* orthorhombic ordered Mg0.2Hg0.8Se0.2Te0.8 (Imm2, no. 44): r2SCAN (remark: without LO-TO splitting) top optical phonon 259 cm-1
* Ni3AuSn2 (P6/mmm), on the lattice of Ni3InSn2: LDA theoretical band gap 0.00 eV
* orthorhombic ordered In0.25Al0.25Ga0.5Sb (Amm2, no. 38): HSE06 volume 30.5 Å³/atom
* triclinic GaPOS3 (P1, no. 1), -2.4% [001] uniaxial strain: PBEsol theoretical band gap 2.75 eV
* WPdPt (Cmcm): HSE06 (remark: without LO-TO splitting) top optical phonon 237 cm-1
* cubic Cu3AuI4 (P-43m, no. 215): HSE06 theoretical band gap 2.00 eV
* orthorhombic SrCaZnAs2 (Cmc21, no. 36), +1.6% equibiaxial strain in (100), other strain components zero: HSE06 mean distance to the nearest neighbour 2.777 Å, shortest distance from As to its first shell of neighbours 2.551 Å, longest distance from As to its first shell of neighbours 3.235 Å
* half-Heusler titanium cobalt antimonide: HSE06 theoretical smallest direct gap 2.402 eV
* trigonal AlSiCN (P3m1, no. 156), pressurized to 2 GPa: r2SCAN volume 10.3 Å³/atom
* trigonal ScGa3N3As (P3m1, no. 156): RPA@r2SCAN energy of formation -0.59 eV/atom
* cubic Rh3Ru (Pm-3m, no. 221), fixed Rh3Co cell: r2SCAN+SOC theoretical band gap 0.00 eV
* YPtAl (P-62m): TM (remark: doubtful: the average over energy may be far from the value at the Fermi level itself, and can even change the other way) density of states within about 0.2 eV of the Fermi level 0.613 states/eV per atom
* ZrS3 (P21/m): GFN1-xTB (tight binding) (remark: doubtful: it relaxed to a cell whose proportions differ from the given one's by over 8%; without LO-TO splitting) top optical phonon 478 cm-1; vs expt.: highest zone-centre phonon 527 cm⁻¹ (298 K, Ag mode, Raman)
* Au3Hg2 (I4/mmm): r2SCAN energy of formation 0.09 eV/atom
* rhombohedral Al7As2Sb5 (R3m, no. 160): r2SCAN energy of formation -0.34 eV/atom
* trigonal Li3ErBi2 (P-3m1, no. 164): HSE06 net moment 0.50 μB/atom